Calculated properties

[r2SCAN+rVV10] ordered La₂Se₂.₅S₀.₅ in Immm, No. 71: average La Bader charge = 1.87 e, average Se Bader charge = -1.23 e, average S Bader charge = -1.35 e
[DFT-r2SCAN] M'-TaErO₄: average Er Bader charge = 2.27 e, average Ta Bader charge = 2.98 e, average O Bader charge = -1.31 e
[r2SCAN+rVV10] AuInS2 in P21: average Au Bader charge = 0.18 e, average In Bader charge = 1.39 e, average S Bader charge = -0.79 e
[DFT-r2SCAN] SrMnIrGe2 in I-4m2: average Sr Bader charge = 1.38 e, average Mn Bader charge = 0.63 e, average Ir Bader charge = -1.11 e, average Ge Bader charge = -0.45 e
[r2SCAN+rVV10] AcAg₂KI₆ in R3̄, No. 148: average K Bader charge = 0.82 e, average Ag Bader charge = 0.37 e, average Ac Bader charge = 2.06 e, average I Bader charge = -0.60 e
[DFT-r2SCAN] Ti3As2 in Pnma: average Ti Bader charge = 1.17 e, average As Bader charge = -1.75 e
[DFT-r2SCAN] La2Cu4AgAl3 in P-4m2: average La Bader charge = 1.51 e, average Cu Bader charge = -1.29 e, average Ag Bader charge = -0.53 e, average Al Bader charge = 0.89 e
[DFT-r2SCAN] YScNi2B2C2 in P4mm: average Y Bader charge = 1.87 e, average Sc Bader charge = 1.79 e, average Ni Bader charge = -0.13 e, average B Bader charge = 0.53 e, average C Bader charge = -2.23 e
[DFT-r2SCAN] Ba5Mg18Si13 in P-62m: average Ba Bader charge = 1.18 e, average Mg Bader charge = 1.52 e, average Si Bader charge = -2.56 e
[r2SCAN+U] Ni₃Cs₄F₁₀ in Cmce, No. 64: average Cs Bader charge = 0.92 e, average Ni Bader charge = 1.46 e, average F Bader charge = -0.81 e
[DFT-r2SCAN] YMg6Ag4 in P-6m2: average Y Bader charge = 1.59 e, average Mg Bader charge = 1.41 e, average Ag Bader charge = -2.52 e
[r2SCAN+rVV10] In2AlCrTe6 in C2/c: average In Bader charge = 0.83 e, average Al Bader charge = 1.95 e, average Cr Bader charge = 1.03 e, average Te Bader charge = -0.77 e
[r2SCAN+rVV10] PuNp₂Tl₂S₆ in C2/m, No. 12: average Tl Bader charge = 0.62 e, average Np Bader charge = 1.93 e, average Pu Bader charge = 1.86 e, average S Bader charge = -1.16 e
[r2SCAN+rVV10] BiAs₃ in R3̄m, No. 166: average Bi Bader charge = 0.57 e, average As Bader charge = -0.19 e
[r2SCAN+rVV10] SnPb₂Sr₃Se₆ in C2/m, No. 12: average Sr Bader charge = 1.49 e, average Pb Bader charge = 0.98 e, average Sn Bader charge = 0.97 e, average Se Bader charge = -1.23 e
[r2SCAN+U] K₄NpO₁₀S₂Cl in P2/c, No. 13: average K Bader charge = 0.89 e, average Np Bader charge = 2.68 e, average S Bader charge = 4.06 e, average Cl Bader charge = -0.85 e, average O Bader charge = -1.35 e
[DFT-r2SCAN] Zn₂Sc₂Ge₃ in C2/m, No. 12: average Sc Bader charge = 1.55 e, average Zn Bader charge = 0.09 e, average Ge Bader charge = -1.10 e
[DFT-r2SCAN] AgSnO₅As in C2/c, No. 15: average Ag Bader charge = 0.73 e, average Sn Bader charge = 2.65 e, average As Bader charge = 2.85 e, average O Bader charge = -1.25 e
[r2SCAN+U+rVV10] CoLiKCl₄ in P2₁/m, No. 11: average K Bader charge = 0.88 e, average Li Bader charge = 0.91 e, average Co Bader charge = 1.20 e, average Cl Bader charge = -0.75 e
[DFT-r2SCAN] ZnLa₆Ge in I4/mmm, No. 139: average La Bader charge = 0.45 e, average Zn Bader charge = -1.05 e, average Ge Bader charge = -1.65 e
[r2SCAN+rVV10] CsTmZnTe3 in Cmcm: average Cs Bader charge = 0.78 e, average Tm Bader charge = 1.81 e, average Zn Bader charge = 0.53 e, average Te Bader charge = -1.04 e
[DFT-r2SCAN] Pt₉NiZr₂ in P4/mmm, No. 123: average Zr Bader charge = 1.95 e, average Ni Bader charge = 0.61 e, average Pt Bader charge = -0.50 e
[DFT-r2SCAN] GaRh₅Sc₄ in P4/mmm, No. 123: average Sc Bader charge = 1.57 e, average Rh Bader charge = -1.35 e, average Ga Bader charge = 0.47 e
[r2SCAN+rVV10] Tl3Y2ScS6 in C2/m: average Tl Bader charge = 0.62 e, average Y Bader charge = 2.01 e, average Sc Bader charge = 1.88 e, average S Bader charge = -1.29 e
[DFT-r2SCAN] FeY₂Ge₂ in C2/m, No. 12: average Y Bader charge = 1.57 e, average Fe Bader charge = -0.24 e, average Ge Bader charge = -1.45 e
[DFT-r2SCAN] AgPt₂Sr₄ in Cm, No. 8: average Sr Bader charge = 1.23 e, average Pt Bader charge = -1.82 e, average Ag Bader charge = -1.29 e
[DFT-r2SCAN] Co₆Si₂B in P6̄2m, No. 189: average Co Bader charge = -0.03 e, average Si Bader charge = 0.26 e, average B Bader charge = -0.36 e
[DFT-r2SCAN] Pd8Pt2In in C2/m: average Pd Bader charge = -0.07 e, average Pt Bader charge = -0.18 e, average In Bader charge = 0.89 e
[DFT-r2SCAN] Be₅Rh₆Ta in Immm, No. 71: average Ta Bader charge = 1.56 e, average Rh Bader charge = -1.54 e, average Be Bader charge = 1.53 e
[DFT-r2SCAN] TlLiO₂ in I4₁/amd, No. 141: average Li Bader charge = 0.91 e, average Tl Bader charge = 1.55 e, average O Bader charge = -1.23 e
[DFT-r2SCAN] Ag3CuS2 in P1: average Ag Bader charge = 0.36 e, average Cu Bader charge = 0.39 e, average S Bader charge = -0.73 e
[r2SCAN+U+rVV10] FeYF₆ in C2/m, No. 12: average Y Bader charge = 2.44 e, average Fe Bader charge = 2.16 e, average F Bader charge = -0.77 e